DFT results

formula; symmetry; system; functional; remark; result
tetragonal ordered Cd0.8Hg0.2Te(100) surface; No. 119; film 4.6 angstroms in thickness; hybrid DFT (HSE06); -; ionization potential (IP) 5.8 eV
monoclinic ordered Ba0.5Sr0.5Tl2S2; No. 10; -; rev-vdW-DF2; -; theoretical electronic band gap 1.5 eV
hexagonal C2GaGeHf4; No. 187; Cl-for-C substitution, 1-in-8 replacement; r2SCAN+SOC; -; electronic DOS in a window of about ±0.4 eV centered on the Fermi energy 0.340 states/eV per atom
monoclinic AsPd2Te(001) surface; No. 14; film 8.6 angstroms in thickness; hybrid DFT (HSE06); -; electronic DOS in a window of about ±0.2 eV centered on the Fermi energy 0.306 states/eV per atom
monoclinic Cs2Pb2STe2(010) surface; No. 12; film 10.5 angstroms in thickness; DFT (PBEsol); -; theoretical electronic band gap 1.2 eV
tetragonal AgS4Zr2; No. 141; neutral Zr vacancy, 28 atoms/cell; rMGGAC; -; electronic DOS in a window of about ±0.4 eV centered on the Fermi energy 0.014 states/eV per atom
rhombohedral indium monotelluride; No. 166; two-dimensional (2D) nanosheet, 2L; DFT (LDA); -; electron effective mass 0.12 m_0
trigonal CNSi2Ti4; No. 164; neutral N antisite on the C site, 32-atom cell, μ_i = μ_i(pure element); PET-OMat-S (machine-learned potential); -; E_f -1.8 eV
orthorhombic GeLaNRu2; No. 63; -; PET-MAD-S 1.6 (machine-learned potential); -; incompressibility 154 GPa
CsK3Au4; Im-3m; -; DFT (PBEsol); -; formation energy per atom -0.1 eV/atom
monoclinic Sb5SeY6; No. 12; Si-for-Sb substitution (site 2 of 3), 1-in-15 replacement; DFT (PBEsol); -; electronic DOS in a window of about ±0.4 eV centered on the Fermi energy 0.194 states/eV per atom
orthorhombic AuBaMg2Pt; No. 42; -; DFT (PBEsol); -; "unit-cell parameter a 6.185 Å; cell length b 6.196 Å; lattice constant c 12.15 Å; mass density 8.245 g/cm^3; mean distance to the closest neighbouring atom 2.847 Å; mean nearest-neighbour (NN) distance of gold for a coordination number of 5 2.786 Å"
triclinic antimony phosphide; No. 2; two-dimensional (2D) nanosheet, 4L; r2SCAN+D3(BJ); doubtful; energy of cleavage 0.4 J m⁻²
trigonal O6PtSrTe(11-20) surface; No. 149; film 7.9 angstroms in thickness; DFT (PBEsol); -; theoretical direct gap E_g,dir 0.464 eV
monoclinic Cd2HgTe6Zn3; No. 8; -; hybrid DFT (HSE06); -; formation energy per atom -0.5 eV/atom
monoclinic BIn4Sb5; No. 8; neutral O at an interstitial site, 30 atoms/cell; hybrid DFT (HSE06); -; electronic DOS in a window of about ±0.4 eV centered on the Fermi energy 0.007 states/eV per atom
hexagonal lithium sodium carbonate; No. 189; N-for-O substitution (5-fold site), 1-in-18 replacement; hybrid DFT (HSE06); -; "theoretical largest energy gap near the Fermi level 3.531 eV; theoretical HOMO-LUMO gap 3.531 eV; M_tot per cell 1 μB; highest spin magnetic moment among all atomic sites 0.441 μB"
monoclinic Al2AsInN2; No. 8; C-for-N substitution (site 1 of 4), 1-in-12 replacement; r2SCAN+SOC; -; electronic DOS in a window of about ±0.4 eV centered on the Fermi energy 0.060 states/eV per atom
tetragonal AsBaGePd2(100) surface; No. 139; film 8.8 angstroms in thickness; hybrid DFT (HSE06); -; E_vac − E_F 3.5 eV
hexagonal AgAl(0001) surface; No. 176; film 9.4 angstroms in thickness; r2SCAN+rVV10; -; E_vac − E_F 4.4 eV
monoclinic CaRb2S3SeZn2; No. 8; -; r2SCAN+D4; -; atomic volume 25 A^3/atom
perovskite O3RuY(100) surface; -; film 8.7 angstroms in thickness; hybrid DFT (HSE06); -; total magnetic moment per atom 0.2 Bohr magnetons per atom
NbVO5; Pnma; Hf substituting for Nb, 1 in 4; r2SCANh; -; "theoretical largest energy gap near the Fermi level 1.731 eV; theoretical HOMO-LUMO gap 0.000 eV; M_tot per cell 1 μB; highest spin magnetic moment among all atomic sites 0.236 μB"
CoGaSc2; -; (110)-oriented film, thickness ~9 Å, Ru replacing the outermost Ga atoms; DFT (PBEsol); -; total magnetic moment per atom 0.0 Bohr magnetons per atom